Simulation summary

Q: What does r²SCAN give for CoSi2(111) (Si-terminated)/WC-type TaN(0001) (N-terminated) CSL interface with Ti in place of Co (one solute atom per 0.86 nm², matched at 7:12 surface cells, rotated by 10.9°, TaN strained by -2.2% and -2.2%) (remark: not checked against measurements; an idealized interface, with no sites tried inside the TaN; a lower structure may exist; the clean interface may be only metastable; the conductor would break within itself first; the fracture surfaces are metastable)?
A: The free-surface segregation energy from its most stable form, off the lattice sites beside an empty Co site, in bulk CoSi2 (negative if bound) (solute on the TaN fracture surface) is -4.03 eV.